First-principles data

compound  space group  functional  result
La6GaSb2  P-62m  hybrid DFT (HSE06)  theoretical band gap 0.00 eV
Sn8Ge4PbSi3  Pm  DFT (LDA)  electronic DOS in a window of about ±0.4 eV centered on the Fermi energy 0.129 states/eV per atom
AgIrAu10  P-1  DFT-PBEsol  ΔE_f 0.09 eV/atom
La6AgAu3  Amm2  DFT-PBEsol  electronic DOS in a window of about ±0.4 eV centered on the Fermi energy 1.040 states/eV per atom; polycrystalline shear modulus in the Voigt-Reuss-Hill approximation 20.78 GPa; Young's modulus (Voigt–Reuss–Hill average) 54.65 GPa; highest zone-center phonon frequency of the computed cell 125.8 cm^-1; alloy formation enthalpy from the I4/mmm parent compounds La3Au2 and La3Ag2 -0.836 meV per atom; Voigt-Reuss-Hill Poisson ratio ν_VRH 0.315